Within r²SCAN, the (001) surface of Mo3Pt2N (P4132) (6.8 Å film) is found to have a surface energy of 2.8 J/m². tetragonal CoSn₄ (1 0 0) (P4/nbm) (12.4 Å slab) was studied in OFR2 (remark: doubtful: it includes the strain energy of another functional's geometry), where its surface energy equals 0.9 J/m².